{"formula": "the reaction AlH2(acac)* → AlH(acac)* + H* on Al/Ni-terminated NiAl(110)", "case": "acac: acetylacetonate", "xc": "RPBE//rev-vdW-DF2", "remark": "this method puts whole depositions too far uphill", "reaction energy for separately adsorbed reactants and products [eV]": -0.11}
{"formula": "CuCl(110)", "case": "ligand transfer Cl* + CF3COOH → CF3COO* + HCl, which hands CF3COO to a top Cu atom (originally bonded to 3 Cl), 1.60 nm² cell", "xc": "r2SCAN+rVV10", "remark": "not checked against measurements; the ligand ends on another atom; the whole slab distorted, so it may not be the real surface", "energy of the separated products relative to the separated reactants [eV]": 0.60}
{"formula": "CHCHC(CHC)CHCH(ads) → CHCHC(CHC)CHC(ads) + H(ads) on the Co(0001) surface", "xc": "optB88-vdW//rev-vdW-DF2", "remark": "not checked against measurements", "reaction energy for separately adsorbed reactants and products [eV]": 0.01}
{"formula": "amorphous HfO2 with 6.7 OH per nm²", "case": "reaction MeSH → SMe* + H* (by S-H scission; MeSH = methanethiol), 1.19 nm² cell", "xc": "optB88-vdW//r2SCAN+rVV10", "remark": "not checked against measurements; one patch of a glass that a learned potential made; other bonds change too", "annealed-surface reaction energy, separated reactants to adsorbed products [eV]": -0.62}
{"formula": "SiCl₃CH₃(ads) → SiCl₂CH₃(ads) + Cl(ads) on the Ir(111) surface", "xc": "rev-vdW-DF2", "remark": "not checked against measurements", "reaction energy for separately adsorbed reactants and products [eV]": -1.38}
{"formula": "BHI₂(ads) → BI₂(ads) + H(ads) on the Cu(111) surface", "xc": "rev-vdW-DF2", "remark": "not checked against measurements", "reaction energy for separately adsorbed reactants and products [eV]": -0.57}
{"formula": "otherwise H-passivated Si(001)-2×1 surface", "case": "reaction BH2* + H* → BH* + H2(g) (elimination from an adsorbed fragment; the group's H leaves with the other site's H) at neighbouring atoms of two dimers in one row (Ge-BH2 and Ge-H), 2.36 nm² surface cell", "xc": "rev-vdW-DF2//r2SCAN+rVV10", "remark": "not checked against measurements; the surface rearranged as it relaxed", "energy change of reaction to the separated products at the most favorable site identified [eV]": 0.71}
{"formula": "reaction Mo((CH3)3CN)2(N(CH3)2)2* → Mo((CH3)3CN)2(CH3NCH2)(N(CH3)2)* + H* on Mo(321)", "xc": "r2SCAN+rVV10//rev-vdW-DF2", "remark": "this method puts whole depositions too far uphill", "reaction energy for separately adsorbed reactants and products [eV]": -1.64}
{"formula": "decomposition SiClF* → SiCl* + F* over Ni-terminated δ-Ni₂Si(100), indexed with b < a < c", "xc": "rev-vdW-DF2", "remark": "not checked against measurements", "reaction energy for separately adsorbed reactants and products [eV]": 0.63}
{"formula": "OH-terminated amorphous TiO₂ (4.1 OH nm⁻²)", "case": "reaction O-[C5H13O2Si]* + MoCl5 → O-MoCl4* + [C5H13O2Si]Cl at a full inhibitor layer of trimethoxy(propyl)silane (bound by Si(nPr)(OMe)3 + H* → SiC5H13O2* + CH4O; 2.0 per nm²), 1.46 nm² supercell", "xc": "optB88-vdW//r2SCAN+rVV10", "remark": "not checked against measurements; one patch of a glass that a learned potential made", "energy change of reaction from isolated reactants to adsorbed products [eV]": -1.26, "reaction energy to the fully separated products, referenced to the separated reactants [eV]": -0.33}
{"formula": "clean Ru(0001)", "case": "reaction CoCp(CO)2 → Co(C5H5)(CO)* + CO* (CoCp(CO)2 = dicarbonyl(cyclopentadienyl)cobalt) at a full inhibitor layer of bis(dimethylamino)dimethylsilane (bound by SiMe2(NMe2)2 → SiC6H17N2* + ½ H2; 1.9 per nm²), 1.57 nm² supercell", "xc": "rev-vdW-DF2//r2SCAN+rVV10", "remark": "not checked against measurements; the inhibitors move aside, over an unknown barrier", "energy change of reaction from isolated reactants to adsorbed products [eV]": -2.31}
{"formula": "COH(ads) → OH(ads) + C(ads) on Si-terminated Mo₃Si(110)", "xc": "rev-vdW-DF2", "remark": "not checked against measurements", "reaction energy for separately adsorbed reactants and products [eV]": -0.41}
{"formula": "reaction between adsorbed CH and one oxygen adatom giving adsorbed OH and a carbon adatom on the (111) face of platinum", "xc": "optB88-vdW//rev-vdW-DF2", "remark": "not checked against measurements", "reaction energy for separately adsorbed reactants and products [eV]": 0.51}
{"formula": "dissociation of CH₃CH₂CH₂* into CH₃CH₂CH* and H* on the Si-terminated HfSi(210) surface (lattice parameters b < c < a)", "xc": "r2SCAN+rVV10//rev-vdW-DF2", "remark": "not checked against measurements", "reaction energy for separately adsorbed reactants and products [eV]": -0.43}
{"formula": "amorphous Al2SiO5", "case": "reaction Si-O + NH3 → Si-NH2 + H-O of one molecule with one Si-O bond, at one 1.6 Å bond picked for a low product, with the attacked Si bonded to 4 O, and the leaving O to 1 Si and 1 Al at an angle of 156° to the bond", "xc": "r2SCAN+rVV10", "remark": "this method missed its lab check on reaction energies; a learned potential made the glass; other bonds change too; the search is unsure in glasses with a metal", "ΔE_r with respect to the isolated gas molecule and the empty glass host (exothermic if < 0) [eV]": -0.58}
{"formula": "dissociation of adsorbed SiC into adsorbed C and Si atoms on the Al/Sc-terminated Al₃Sc(111) surface", "xc": "r2SCAN+rVV10//rev-vdW-DF2", "remark": "not checked against measurements; an adsorbed atom has sunk below the surface", "reaction energy for separately adsorbed reactants and products [eV]": -1.04}
{"formula": "CH₂OH* → HCHO* + H* on the Si/Ti-terminated C54-TiSi₂(131) surface (lattice parameters a < b < c)", "xc": "optB88-vdW//rev-vdW-DF2", "remark": "not checked against measurements", "reaction energy for separately adsorbed reactants and products [eV]": -0.70}
{"formula": "SiFI2(ads) → SiI2(ads) + F(ads) on Si-terminated IrSi(011) (axes b < a < c)", "xc": "RPBE//rev-vdW-DF2", "remark": "not checked against measurements", "reaction energy for separately adsorbed reactants and products [eV]": -0.60}
{"formula": "Cl atom transfer from adsorbed SiCl₃CH₂CHCH₂ to the Si-terminated CoSi₂(111) surface, leaving SiCl₂CH₂CHCH₂*", "xc": "rev-vdW-DF2", "remark": "not checked against measurements", "reaction energy for separately adsorbed reactants and products [eV]": -0.95}
{"formula": "amorphous SiO2 with 4.1 OH per nm²", "case": "reaction O-H* + HfCp(NMe2)3 → O-Hf(C5H5)(NMe2)2* + HNMe2 (HfCp(NMe2)3 = (cyclopentadienyl)tris(dimethylamido)hafnium) at a full inhibitor layer of butyl(dimethylamino)dimethylsilane (bound by SiMe2(nBu)(NMe2) + H* → SiC6H15* + C2H7N; 2.1 per nm²), 1.45 nm² cell", "xc": "ωB97M-V//r2SCAN+rVV10", "remark": "not checked against measurements; one patch of a glass that a learned potential made; the separated products may be too high; the slab has a lower form", "reaction energy to the fully separated products, referenced to the separated reactants [eV]": -0.93}
{"formula": "decomposition of chemisorbed or physisorbed AlFI₃ to surface-bound AlFI₂ and I on Al/Ir-terminated IrAl(110)", "xc": "RPBE//rev-vdW-DF2", "remark": "this method puts whole depositions too far uphill; a bond is so stretched that an adsorbate may be little more than its pieces", "reaction energy for separately adsorbed reactants and products [eV]": -0.55}
{"formula": "surface step MoOCl₄* + SiCl₃* → MoOCl₃* + SiCl₄* on the silicon-terminated (112) face of tetragonal MoSi₂", "xc": "r2SCAN+rVV10//rev-vdW-DF2", "remark": "this method puts whole depositions too far uphill; the surface itself rearranges", "reaction energy for separately adsorbed reactants and products [eV]": 0.05}
{"formula": "AlN(10-10) with adsorbed NH₂ (one per top Al) and H (one per top N)", "case": "reaction N-H* + N-AlCl2* → (N)2AlCl* + HCl (later ligand exchange; following N-H* + AlCl3 → N-AlCl2* + HCl; the grafted Al is bonded to one N and two NH2 of the surface), 0.93 nm² surface cell", "xc": "r2SCAN+rVV10", "remark": "not checked against measurements; may be largely strain; other bonds change too", "ΔE_rxn (separated products) [eV]": 3.19, "pre-desorption reaction energy (to adsorbed products) [eV]": 1.59, "ΔE_des of the gaseous product [eV]": 1.61}
{"formula": "pristine NiSi(010) in the Pnma setting, where b is the smallest lattice parameter", "case": "reaction SiMe3(NMe2) → SiMe3* + NMe2* (SiMe3(NMe2) = (dimethylamino)trimethylsilane), 1.13 nm² supercell", "xc": "rev-vdW-DF2//r2SCAN+rVV10", "remark": "not checked against measurements; the slab has a lower form", "energy change of reaction from isolated reactants to adsorbed products [eV]": -1.22}
{"formula": "*SiF₃CH₃ → *CH₃ + *SiF₃ on the Si-terminated (111) facet of NiSi₂", "xc": "RPBE//rev-vdW-DF2", "remark": "not checked against measurements", "reaction energy for separately adsorbed reactants and products [eV]": -0.31}
{"formula": "CHCHCHCCHC(ads) → CCHCHCCHC(ads) + H(ads) on the Rh(111) surface", "xc": "optB88-vdW//rev-vdW-DF2", "remark": "not checked against measurements", "reaction energy for separately adsorbed reactants and products [eV]": -0.22}
{"formula": "the reaction Pt(PF3)3* → Pt(PF3)2* + PF3* on Si-terminated PtSi(011) (axes b < a < c)", "xc": "RPBE//rev-vdW-DF2", "remark": "this method puts whole depositions too far uphill", "reaction energy for separately adsorbed reactants and products [eV]": -0.21}
{"formula": "AlH(CH₂CHCH₂)* → AlH* + CH₂CHCH₂* on Al/Rh-terminated RhAl(110)", "xc": "optB88-vdW//rev-vdW-DF2", "remark": "this method puts whole depositions too far uphill", "reaction energy for separately adsorbed reactants and products [eV]": -0.03}
{"formula": "SiOₓ (amorphous, x = 1.75, cell formula Si₄₀O₇₀)", "case": "reaction Si-O + NH3 → Si-NH2 + H-O of one molecule with one Si-O bond, for one representative 1.61 Å Si–O bond, attacked Si coordinated by 4 O, leaving O by 2 Si, Si–O–Si angle 142°", "xc": "r2SCAN+rVV10", "remark": "this method missed its lab check on reaction energies; the glass is a bond-switching model", "ΔE_r with respect to the isolated gas molecule and the empty glass host (exothermic if < 0) [eV]": 1.08}
{"formula": "F atom transfer from adsorbed Al(C₂H₅)F to the Al-terminated Al₃Ti(110) surface, leaving Al(C₂H₅)*", "xc": "rev-vdW-DF2", "remark": "this method puts whole depositions too far uphill", "reaction energy for separately adsorbed reactants and products [eV]": 0.45}
{"formula": "transfer of one hydrogen atom from adsorbed CH₃CH to the Mo/N-terminated β-Mo₂N(001) surface to leave adsorbed CH₂CH", "xc": "RPBE//rev-vdW-DF2", "remark": "not checked against measurements", "reaction energy for separately adsorbed reactants and products [eV]": -0.03}
{"formula": "a-Si₃N₄ with 4.3 NH₂/nm² and 4.3 NH/nm²", "case": "reaction [CHO2]* + HfCl4 → Cl* + [CHO2]HfCl3 at a full inhibitor layer of HCOOH (bound by HCOOH + NH2* → CHO2* + NH3; 4.3 per nm²), less one molecule per cell,, 1.16 nm² supercell", "xc": "ωB97M-V//r2SCAN+rVV10", "remark": "not checked against measurements; its edge-sharing tetrahedra may be unusually reactive; one patch of a glass that a learned potential made; the slab has a lower form", "energy change of reaction from isolated reactants to adsorbed products [eV]": -1.00, "reaction energy to the fully separated products, referenced to the separated reactants [eV]": 0.31}